Calculations on an O atom (bonded to 4 In; 3.06 Å from the defect) at interstitial H (charge +1; as a hydroxyl; nearest metals Ga at 2.3 Å, Zn at 2.5 Å, Zn at 2.5 Å, In at 2.6 Å and Zn at 2.7 Å) in amorphous InGaZnO4 with r2SCAN meta-GGA (remark: such values missed their lab check; a learned potential made the glass) yield a ¹⁷O quadrupole coupling constant (C_Q) of 3.61 MHz and a quadrupole asymmetry parameter η of 0.31.